Simulation summary

Calculations on Gd-doped polar orthorhombic Hf₀.₂₅Zr₀.₇₅O₂ (Pca2₁) with Gd on 6.25% of cation sites and charge-compensating vacancies on 1.56% of O sites (stress-free, one quasi-random Zr23Hf7Gd2O63 cell) with HSE06 (remark: not checked against measurements) yield a lattice parameter a of 5.281 Å, a unit-cell parameter b of 5.071 Å and a c of 5.110 Å.
With PBEsol, we obtain for diffusion of the pair of substitutional S and a vacancy on Ru sites along the Σ3 (112)[11̄0] symmetric tilt grain boundary in CsCl-type RuAl (remark: not checked against measurements; the defect's lowest form includes an antisite, and might come apart) a segregation energy referenced to the identical defect in bulk RuAl (negative values favor segregation) of -0.71 eV.
Calculations on a free-standing 0.47 nm diameter [0001] nanowire of TaSi2 (P6222) (8 atoms per repeat, as Ta3Si5) with PBEsol + non-self-consistent spin-orbit coupling on rescaled r2SCAN geometries yield a Fermi-level DOS per atom of 0.858 states/(eV atom).
With LC-ωPBE-D3(BJ)/SMD//B3LYP-D4 with no outer waters, we obtain for the aqueous conversion of [Bi(C2H7NO)(OH)(H2O)3]²⁺ (pentagonal pyramidal, singlet, ligand bound by 1 alcohol OH and 1 amine N, protonated at coordinated alcohol O) to [Bi(C2H6NO)(H2O)4]²⁺ (pentagonal pyramidal, singlet, ligand bound by 1 alcohol O and 1 amine N) (balanced by liquid water; ligand, in any protonation state: ethanolamine) (remark: not checked against measurements) a standard Gibbs free energy change at 25 °C of 2.4 kJ/mol.
Calculations on an O atom (bonded to 1 In and 2 Ga; 2.66 Å from the defect) at an O vacancy holding two H (charge 0; as two H on metals; the missing O was bonded to 2 In and 1 Ga; nearest metals Ga at 2.0 Å, In at 2.0 Å, In at 2.2 Å, Ga at 3.2 Å and Ga at 3.4 Å) in amorphous In-Ga-Zn-O (In:Ga:Zn = 3:2:1) with HSE06 on r2SCAN geometries (remark: such values missed their lab check; a learned potential made the glass) yield a nuclear quadrupole coupling constant C_Q of ¹⁷O of 5.82 MHz.
With rev-vdW-DF2//r2SCAN+rVV10, we obtain for MgCp2 adsorbed on hydroxylated hexagonal La2O3(0001), with 10.0 OH per nm² (coverage 0.83 per nm², intact) (remark: not checked against measurements; partly dissociated, with a bond stretched by over 18%; one of several forms of this termination; the surface is metastable, as it has a lower form; a bond of the surface opens) a ΔE_ads (negative means binding) of -1.44 eV.
Calculations on molecular N₂ trapped interstitially in an amorphous In/Ga/Zn oxide, In:Ga:Zn = 1:1:2 (at a site beside a void where it rests at charge 0 as an N2 molecule, with N bonded to no metal, and N bonded to no metal, Fermi level at the conduction band minimum, against N2 gas) with DD-PBE0 (remark: a learned potential made the glass; not checked against measurements; without dispersion; one site in one model) yield an E_f (q = 0) of 0.93 eV.
With r2SCAN+rVV10, we obtain for the reaction 1/2 S2(g) → S(surface) on clean Nb(110) surface after uptake of 6.5 S atoms/nm² (0.92 nm² cell) (remark: this method missed its lab check) a cumulative average reaction energy up to this coverage, starting from zero of -4.12 eV and an incremental reaction energy, averaged from 4.3 per nm² up to this coverage of -3.50 eV.
Calculations on the elementary step SiH₂I₂* → SiH₂I* + I* on the Si termination of NbSi₂(101̄2) at 9.1 nm⁻² Cl precoverage (1.53 nm² cell) with r2SCAN+rVV10//rev-vdW-DF2 (remark: the same calculation in rev-vdW-DF2 missed its lab check on clean surfaces' barriers; the layer has a lower arrangement that the search missed; the surface itself rearranges; counts from the reactant's rearranged layer; the top may be too high, as its layer is in a higher form than the reactant's; the search may have missed a lower arrangement of the layer; may include a further rebuilding of the surface) yield a transition-state energy relative to the gas-phase reactant of 2.80 eV.
Calculations on Nb migration by the vacancy mechanism in ZrSi2 (Cmcm) (on Zr's site, paired with a vacancy of Zr, axes c < a < b) with r²SCAN (remark: not checked against measurements) yield an Eb(solute–vacancy), with Eb > 0 for attraction of 0.26 eV.
Calculations on an O atom (bonded to 2 In and 2 Zn; to 3 In and 2 Zn without the defect; 3.07 Å from the defect) at an O vacancy (charge 0; the missing O was bonded to 2 In and 1 Zn; nearest metals In at 1.6 Å, Zn at 1.6 Å, In at 2.1 Å, Zn at 2.9 Å and Zn at 3.2 Å) in amorphous In-Zn oxide (In:Zn = 1:2) with r²SCAN (remark: such values missed their lab check; a learned potential made the glass) yield a nuclear quadrupole coupling constant C_Q of ¹⁷O of -1.96 MHz and a quadrupole asymmetry parameter η of 0.69.
Calculations on an ordered monolayer of the alkene C13H27N (Si-H* + R-CH=CH2 → Si-CH2CH2R*, R = 11-aminoundecyl) on hydrogen-terminated silicon (111) surface with a single hydrogen atom on every outermost silicon atom with optB88-vdW on rev-vdW-DF2 geometries (remark: this kind of calculation missed its lab check) yield a grafting density giving the lowest per-molecule energy (of 3.13, 3.91 and 5.21) of 3.91 molecules/nm².
With r2SCAN+rVV10, we obtain for the reaction O-H* + Ti(C5Me5)(OMe)3 → O-Ti(OMe)3* + C5Me5H (first ligand exchange) on α-cristobalite SiO₂(101) with a single-silanol surface concentration of 4.9 × 10¹⁴ cm⁻² (1.63 nm² cell) (remark: not checked against measurements) an E_ads before reaction (negative = bound) of -1.34 eV, an overall reaction energy ΔE (isolated reactants → isolated products) of -0.66 eV, an overall reaction energy at the most favourable site found (isolated reactants → isolated products) of -0.77 eV, a net energy change for adsorption plus surface reaction, starting from separated reactants and excluding product desorption of -0.83 eV and a desorption energy of the gaseous byproduct of 0.18 eV.
With r2SCAN+rVV10, we obtain for the band of the symmetric N-H stretch of NH2 bonded to two Ru (2 modes per cell) at the reacting site after the step N2H4 → NH2* + NH2* (N2H4 dissociates at its N-N bond) on Ru(0001) (clean) (1.0 nm² cell) (remark: not checked against measurements; the product may have lower forms) an IR intensity per cell with the field normal to the surface of 1.3 km/mol.
With RPBE, we obtain for Si at the Σ27 (115)[1-10] symmetric tilt grain boundary in fcc Cu (1.0 solute atoms per nm²) (remark: the same calculation in r2SCAN missed its lab check; may depend on the cell's size) a lowest segregation energy E_seg,min with respect to the most stable solute site in bulk Cu (negative if bound) of -0.11 eV.
Calculations on substitutional Au on the Ga site in wurtzite gallium nitride (charge 0, spin 1, about Cs symmetry, nucleus: Ga with 4 N at 1.93 to 1.95 Å, 3.34 Å from the atom with the most spin) with PBEsol on HSE06 geometries (remark: the ground state is unsure; the isotropic part lacks core polarization) yield an isotropic hyperfine parameter a(⁶⁹Ga) of -15.3 MHz and a dipolar hyperfine coupling T(⁶⁹Ga) (A∥ = A_iso + 2T) of 1.17 MHz.